In4Co (#229)
functional: MS0
net moment: 0.24 μB/atom

V3MgN (#221), same cell size and shape as MgTi3N
functional: DFT (r2SCAN)
net moment: 0.83 μB/atom

MnAuNiAl (Pmmm)
functional: hybrid DFT (HSE06)
remark: not the ground state; doubtful: it relaxed to a cell whose proportions differ from the given one's by over 8%
net moment: 1.24 μB/atom

MnRb3Cl5 (#140)
functional: r2SCAN+rVV10
net moment: 0.56 μB/atom

MoMn2Al5 (I4/mmm), -4.5% uniaxial strain along [100]
functional: HSEsol
net moment: 0.84 μB/atom

CrHgO2 (R-3m), spins up-up-down-down
functional: DFT (LDA)
net moment: 0.00 μB/atom

Sn2Co3Ni6Pd (#164)
functional: DFT (r2SCAN)
net moment: 0.62 μB/atom

Ni2UP2 (#139), +2.25% axial strain along [110] at fixed cross-section
functional: DFT (r2SCAN)
net moment: 0.49 μB/atom